{"formula": "neutral Br atom interacting with a neutral I atom in vacuum", "case": "state: lowest found, energy reference: free atoms", "xc": "scalar-relativistic LDA", "remark": "not checked against measurements", "interaction energy (0.3 Å apart) [eV]": 10835.7, "interaction energy (0.35 Å apart) [eV]": 7390.6, "interaction energy (0.4 Å apart) [eV]": 5142.1, "interaction energy (0.45 Å apart) [eV]": 3631.9, "interaction energy (0.5 Å apart) [eV]": 2653.6, "interaction energy (0.6 Å apart) [eV]": 1525.1}
{"formula": "neutral Y atom interacting with a neutral Rh atom in vacuum", "case": "state: lowest found, energy reference: free atoms", "xc": "scalar-relativistic MP2", "remark": "not checked against measurements; less sure, as one determinant describes the pair poorly; far from CCSD(T), as second order isn't enough", "interaction energy (1.5 Å apart) [eV]": 8.435, "interaction energy (1.6 Å apart) [eV]": 1.709}
{"formula": "neutral Fe atom interacting with a neutral Zr atom in vacuum", "case": "state: lowest found, energy reference: free atoms", "xc": "scalar-relativistic CCSD(T)", "remark": "not checked against measurements", "interaction energy (0.35 Å apart) [eV]": 4627.0, "interaction energy (0.4 Å apart) [eV]": 3217.0, "interaction energy (0.45 Å apart) [eV]": 2308.4, "interaction energy (0.5 Å apart) [eV]": 1684.8, "interaction energy (0.6 Å apart) [eV]": 947.7, "interaction energy (0.7 Å apart) [eV]": 527.6}
{"formula": "neutral P atom interacting with a neutral Ca atom in vacuum", "case": "state: lowest found, energy reference: free atoms", "xc": "scalar-relativistic CCSD(T)", "remark": "not checked against measurements", "interaction energy (0.45 Å apart) [eV]": 947.2, "interaction energy (0.5 Å apart) [eV]": 709.2, "interaction energy (0.6 Å apart) [eV]": 429.8, "interaction energy (0.7 Å apart) [eV]": 283.3, "interaction energy (0.8 Å apart) [eV]": 192.8, "interaction energy (0.9 Å apart) [eV]": 127.2}